Simulation summary

DFT-r2SCAN run on potassium yttrium fluoride (K₂YF₅) in Pnma finished: average Bader volume of K = 18.3 Å^3, average Bader volume of Y = 12.1 Å^3, average Bader volume of F = 15.7 Å^3
DFT-r2SCAN run on Ca₂Pt₃Al intermetallic in R-3m finished: occupation n_5d per Pt atom = 9.2, barycentre of the filled part of the Pt 5d band referenced to the Fermi energy = -3.48 eV, occupation n_3p per Al atom = 2.4, barycentre of the filled part of the Al 3p band referenced to the Fermi energy = -3.62 eV